Simulation summary

crystal	symmetry	lab value	method	DMC atomization energy per atom [eV per atom]
NH3	P213	-	diffusion Monte Carlo on cohesion (with LDA's fixed nodes)	3.32
LiSi2N3	Cmc21	-	diffusion Monte Carlo on cohesion (with LDA's fixed nodes)	5.60
Ca2AsI	R-3m	-	diffusion Monte Carlo on cohesion (with LDA's fixed nodes)	3.65
Ca3P2	P-3m1	-	diffusion Monte Carlo on cohesion (with LDA's fixed nodes)	3.71
Be2SeS	R3m	-	diffusion Monte Carlo on cohesion (with LDA's fixed nodes)	4.15
dolomite CaMg(CO3)2	R-3	-	diffusion Monte Carlo on cohesion (with LDA's fixed nodes)	5.86
BaSrCa2Si2O8	P-3	-	diffusion Monte Carlo on cohesion (with LDA's fixed nodes)	6.04
C2H7B7P2ICl	P21/c	-	diffusion Monte Carlo on cohesion (with LDA's fixed nodes)	4.29
alpha-quartz SiO2	P3221	cohesive energy 1851 kJ/mol, or 6.395 eV per atom (quartz, 0 K)	diffusion Monte Carlo on cohesion (with LDA's fixed nodes)	6.50
SiPN3	P21	-	diffusion Monte Carlo on cohesion (with LDA's fixed nodes)	5.31
CsBO2	R-3c	-	diffusion Monte Carlo on cohesion (with LDA's fixed nodes)	5.53
CsAsCl4	P21	-	diffusion Monte Carlo on cohesion (with LDA's fixed nodes)	2.80
K3OCl	Pnma	-	diffusion Monte Carlo on cohesion (with LDA's fixed nodes)	2.91
YTeBr	Pmmn	-	diffusion Monte Carlo on cohesion (with LDA's fixed nodes)	4.63
Li2BaSiTe4	I-42m	-	diffusion Monte Carlo on cohesion (with LDA's fixed nodes)	3.51
chalcopyrite LiAlTe2	-	-	diffusion Monte Carlo on cohesion (with LDA's fixed nodes)	3.38
BaTeS3	Pnma	-	diffusion Monte Carlo on cohesion (with LDA's fixed nodes)	3.61
Kurrol's salt (NaPO3)	P21/c	-	diffusion Monte Carlo on cohesion (with LDA's fixed nodes)	4.99
Y2OS2	C2/m	-	diffusion Monte Carlo on cohesion (with LDA's fixed nodes)	6.37
reidite (ZrSiO4)	I41/a	-	diffusion Monte Carlo on cohesion (with LDA's fixed nodes)	7.09
brownmillerite Ca2Al2O5	-	-	diffusion Monte Carlo on cohesion (with LDA's fixed nodes)	6.04
As2TeSe2	C2/m	-	diffusion Monte Carlo on cohesion (with LDA's fixed nodes)	2.673
KSc2F7	Cmmm	-	diffusion Monte Carlo on cohesion (with LDA's fixed nodes)	5.55
SbTeBr	P3m1	-	diffusion Monte Carlo on cohesion (with LDA's fixed nodes)	2.503